Simulation summary

With PBE0-D3(BJ)//ωB97X-D3(BJ), we obtain for the gas-phase ion-pair formation e⁻ + GaMe3(thf) → GaMe3⁻ + THF⁺ + e⁻ (thf: tetrahydrofuran) (remark: not checked against measurements) a thermochemical threshold energy at 0 K of 9.75 eV.
Calculations on the gas-phase dissociative electron attachment e⁻ + BMe3(OMe2) → BMe2(OMe2)⁻ (as loosely held pieces) + CH3 with r2SCAN-D4//ωB97X-D3(BJ) (remark: not checked against measurements) yield a thermochemical threshold energy at 0 K of 4.17 eV.
With CCSD(T)//ωB97X-D3(BJ), we obtain for the gas-phase dissociative electron attachment e⁻ + Y(NHMe)3 → Y(NHMe)2 + NHMe⁻ (remark: not checked against measurements) a thermochemical threshold energy at 0 K of 3.38 eV.
With B2GP-PLYP-D3(BJ)//ωB97X-D3(BJ), we obtain for the gas-phase ion-pair formation e⁻ + GeH2(NMe2) → GeH2⁻ + NMe2⁺ (rearranged) + e⁻ (remark: not checked against measurements) a thermochemical threshold energy at 0 K of 6.89 eV.